DFT results

| compound | space group | case | theory | remark | result |
|---|---|---|---|---|---|
| ZnLaMg2As3 | P63/mmc, hexagonal | on the lattice of Mg2LaZnP3 | HSEsol | - | calculated E_g 0.78 eV |
| InHf2P | P63/mmc, hexagonal | +1.5% biaxial strain in the (0001) plane, other dimensions held | SCAN+rVV10 | - | density of states within about 0.2 eV of the Fermi energy 0.302 states/eV per atom |
| CuNiSr2 | P63/mmc, hexagonal | - | DFT (PBEsol) | - | formation energy from the elements -0.05 eV/atom |
| SnZrBa2S6 | Pmn21, orthorhombic | - | SevenNet-l3i5 (machine-learned potential) | - | formation energy from the elements -1.44 eV/atom |
| Pt7LuCa2P3 | I-4m2, tetragonal | - | DFT (PBEsol) | - | density of states within about 0.4 eV of the Fermi energy 0.311 states/eV per atom |
| Ir4Fe5 | I4/mmm, tetragonal | - | PET-OMat-S (machine-learned potential) | not the ground state | formation energy from the elements -0.02 eV/atom |
| WTaS5 | C2/c, monoclinic | at 3 GPa | r2SCAN meta-GGA | - | a-axis lattice constant 9.996 Å; lattice parameter b 7.326 Å; lattice constant c 8.616 Å; density 5.986 g/cm^3; average nearest-neighbor distance 2.320 Å; smallest first-neighbour distance of sulfur 2.297 Å |
| PbGe9 | I-4m2, tetragonal | - | MACE-MPA-0 (machine-learned potential) | - | formation energy from the elements 0.07 eV/atom |
| Nb8Re | I4/mmm | - | PET-OMat-S (machine-learned potential) | - | formation energy from the elements -0.08 eV/atom |
| α-CV2 | - | +2% uniaxial strain along [100] | DFT-LDA | - | density of states within about 0.4 eV of the Fermi energy 0.698 states/eV per atom |
| bromoform (CHBr3) | P63, hexagonal | - | DFT-LDA | - | calculated E_g 3.56 eV |
| MgCd3S3Se | Pmmm | +0.75% biaxial strain in the (100) plane | HSE06 hybrid DFT | - | longest S–neighbour distance in the first coordination sphere 2.773 Å; out-of-plane strain normal to (100) -0.574 % |